{"compound": "2H delafossite CuInO2", "method": "r2SCAN", "heat of formation [eV atom⁻¹]": -1.33}
{"compound": "CoGaLa2O6", "space_group": "R-3", "method": "r²SCAN+U", "heat of formation [eV atom⁻¹]": -2.80}
{"compound": "RhBi2", "space_group": "Fm-3m", "method": "PBE", "heat of formation [eV atom⁻¹]": -0.14}
{"compound": "Dy5PbPd2", "space_group": "I4/mcm", "method": "r2SCAN", "heat of formation [eV atom⁻¹]": -0.72}
{"compound": "Nb2NiSi2", "space_group": "Cm", "method": "r2SCAN", "heat of formation [eV atom⁻¹]": -0.69}
{"compound": "EuCo2As2", "space_group": "I4/mmm", "method": "r2SCAN", "heat of formation [eV atom⁻¹]": -0.66}
{"compound": "CaNi2Ge2", "space_group": "I4/mmm", "method": "r2SCAN", "heat of formation [eV atom⁻¹]": -0.56}
{"compound": "BaCo2Si2", "space_group": "I4/mmm", "method": "PBE", "heat of formation [eV atom⁻¹]": -0.48}
{"compound": "CaFeIrSi2", "space_group": "I-4m2", "system": "spin polarization neglected", "method": "r2SCAN", "heat of formation [eV atom⁻¹]": -0.65}
{"compound": "La2Te3Th", "space_group": "Immm", "method": "r²SCAN+rVV10", "heat of formation [eV atom⁻¹]": -1.61}
{"compound": "Mn5Si3-type Si3Y5", "method": "PBE", "heat of formation [eV atom⁻¹]": -0.73}
{"compound": "B2CoDyRu2", "space_group": "Cmmm", "method": "r2SCAN", "heat of formation [eV atom⁻¹]": -0.50}
{"compound": "U2SiAs", "space_group": "C2/m", "method": "r2SCAN", "heat of formation [eV atom⁻¹]": -0.77}
{"compound": "RhPtSb", "space_group": "Pnma", "method": "r2SCAN", "heat of formation [eV atom⁻¹]": -0.28}
{"compound": "P5Pr", "space_group": "P21/m", "method": "r2SCAN", "heat of formation [eV atom⁻¹]": -0.66}
{"compound": "antiperovskite InLa3N", "method": "PBE", "heat of formation [eV atom⁻¹]": -0.87}
{"compound": "Bi2NiSm", "space_group": "P4/nmm", "method": "r2SCAN", "heat of formation [eV atom⁻¹]": -0.32}
{"compound": "INi2Th2", "space_group": "P-6m2", "method": "r²SCAN+rVV10", "heat of formation [eV atom⁻¹]": -0.65}
{"compound": "IrSr2", "space_group": "P-3m1", "method": "PBE", "heat of formation [eV atom⁻¹]": 0.03}
{"compound": "ClGd3O4", "space_group": "R-3m", "method": "r2SCAN", "heat of formation [eV atom⁻¹]": -3.55}
{"compound": "CrHLiN", "space_group": "P4/mmm", "method": "r2SCAN", "heat of formation [eV atom⁻¹]": -0.57}
{"compound": "Al23N5O27", "space_group": "R3m", "method": "r2SCAN", "heat of formation [eV atom⁻¹]": -2.95}
{"compound": "Ba2Bi2O5", "space_group": "Pmn21", "method": "r²SCAN+rVV10", "heat of formation [eV atom⁻¹]": -2.09}
{"compound": "BPt", "space_group": "P63/mmc", "method": "r2SCAN", "heat of formation [eV atom⁻¹]": 0.07}